Simulation summary

crystal, space group, case, observed, functional, remark, result
NaTaF6 (sodium hexafluorotantalate), Fm-3m, -, -, PBEsol+D3(BJ)-ATM, doubtful, harmonic average of the effective mass of holes over crystal directions 5.487 m0
AuAg2Hf, I4/mmm, -, -, r2SCAN, -, Debye temperature from elastic constants 214.8 K
TlAgI2, I4/mcm, -, -, DD-r2SCANH, -, calculated bandgap energy 2.77 eV
CuInS2 (copper indium sulfide), R3m, -, "CuInS2 (chalcopyrite, I-42d): density = 4.75 g/cm³", r2SCAN, -, density ρ 4.738 g/cm^3; mean nearest-neighbour distance 2.352 Å; lattice parameter along the a axis 3.919 Å; cell length c 19.17 Å; smallest separation between any copper atom and another atom 2.303 Å
MgSr4Te5, I4/mmm, -, -, PET-OMat-S (machine-learned potential), -, GH 20.38 GPa; Hill-averaged Young's modulus 50.75 GPa; C11 57.66 GPa; C12 27.16 GPa; C13 13.65 GPa; C33 74.49 GPa
RbCsGe2F6, Pm, -, -, N12, -, cell volume per atom 21.8 Å^3/atom
ZrNb3CN3, Amm2, -, -, rSCAN, -, density of electronic states g(E) within roughly 0.2 eV on either side of the Fermi level 0.284 states/eV per atom
NbHf2TiC4, Pmm2, -, -, r2SCAN, -, ρ(300 K) 19.2 μΩ·cm
SiSn, P6_3mc, +2% (0001) biaxial strain, -, MS-PBEl, -, cell volume per atom 28.4 Å^3/atom
In3Sc2YTeS5, Cm, -, -, PBEsol, -, B0 26 GPa
WMoTa4, Cmmm, -, -, PBEsol, -, cell volume per atom 16.8 Å^3/atom
ZnPt2Au, I-4m2, -, -, r2SCAN, -, cell volume per atom 15.4 Å^3/atom